amorphous InGaZnO4 (cooled at 270 K/ps), In atom (bonded to 6 O; 3.76 Å from the defect) (the higher in coupling of 2 such) at an O vacancy holding one H (charge +1; as H on metal; the missing O was bonded to 1 In and 3 Zn; nearest metals Zn at 1.9 Å, Zn at 2.3 Å, In at 2.6 Å, Zn at 2.9 Å and Ga at 3.2 Å)
functional: HSE06 on r2SCAN geometries
remark: such values missed their lab check, which had only other elements; a learned potential made the glass; includes a lasting rearrangement of the glass
quadrupole coupling C_Q of ¹¹⁵In: -104 MHz